Computed values

Q: What does GFN1-xTB (tight binding) give for rhombohedral As5 In7 P2 in No. 160?
A: The volume is 27.6 Å³ per atom.